Simulation summary

When Tl₂BrI (P4/mmm) is calculated with BLYP, the C13 is 5.93 GPa, the C33 is 28.49 GPa and the C44 is 3.65 GPa.